{"compound": "simple cubic antimony", "method": "r2SCAN+rVV10", "average vF [10⁵ m/s]": 16.23}
{"compound": "Mg3Al2N4", "space_group": "C2/c", "system": "+1.2% uniaxial strain along [100]", "method": "DFT-PBEsol", "electron effective mass m* [m_e]": 0.27}
{"compound": "KLi4NbO5", "space_group": "P-1", "system": "+3% equibiaxial strain in (001), other strain components zero", "method": "optB88-vdW", "theoretical E_gap [eV]": 3.9}
{"compound": "SnCuO2", "system": "sheet, +1.6% uniaxial strain along a shortest lattice vector", "method": "MS2", "remark": "doubtful", "DOS within ~0.2 eV of EF [states/eV per atom]": 0.216}
{"compound": "Pb2ZrTiO6", "space_group": "R3m", "method": "DFT-PBE", "ΔHf [eV/atom]": -2.4}
{"compound": "Co2GeSi", "space_group": "P4/mmm", "system": "lattice parameters set to Ru2GeSi values", "method": "WC", "DOS within ~0.2 eV of EF [states/eV per atom]": 0.685, "average vF [10⁵ m/s]": 3.070, "spin polarization near EF [%]": -44.62, "largest on-site spin moment [Bohr magnetons]": 0.710}
{"compound": "Ba2O6SnZr", "space_group": "P4/mmm", "system": "[110] axis strained uniaxially by -1%", "method": "rigid-ion Morse (force field)", "atomic volume [A^3/atom]": 14}
{"compound": "C2GeSi", "space_group": "P3m1", "system": "(0001) plane strained biaxially by +1%", "method": "GW (G0W0 from PBEsol)", "theoretical E_gap [eV]": 2.5}